crystal & symmetry & system & theory & energy of formation [eV/atom] & observed \\
\hline
SrCu$_{2}$PdO$_{4}$ & #123 & - & r2SCAN & -1.2 & - \\
CoBe$_{3}$ & #139 & - & r2SCAN & -0.2 & - \\
TlMnFeSe$_{3}$ & #20 & - & r2SCAN & -0.6 & - \\
stibivanite (VSb$_{2}$O$_{5}$) & #15 & - & r2SCAN+U & -1.8 & - \\
cubic antiperovskite Ca3GeO & Pm-3m & - & PBE & -1.6 & - \\
RhPdPtSi & #12 & NSP calculation & r2SCAN & -0.5 & - \\
Gd$_{2}$CSe & #166 & - & PBE & -1.1 & - \\
CuScSe$_{2}$ & #156 & - & r2SCAN+D4 & -1.3 & - \\
Fr3AlCl6 & C2/m & - & r2SCAN+rVV10 & -2.1 & - \\
KCu(CO$_{3}$)F & #26 & - & r2SCAN & -1.7 & - \\
Be$_{2}$B$_{2}$O$_{5}$ & #121 & - & r2SCAN & -2.7 & - \\
SrCeN$_{2}$ & #123 & - & r2SCAN & -1.2 & - \\
Ba$_{2}$Hf$_{3}$O$_{8}$ & #12 & - & r2SCANh & -3.6 & - \\
AlSb & #216 & - & PBE & -0.2 & formation enthalpy -50.2 kJ/mol (zincblende, 300 K) \\
Ta$_{2}$BSe$_{2}$ & #164 & - & HSE06+D3 & -0.9 & - \\
YBO$_{3}$ & #62 & - & r2SCAN & -3.3 & - \\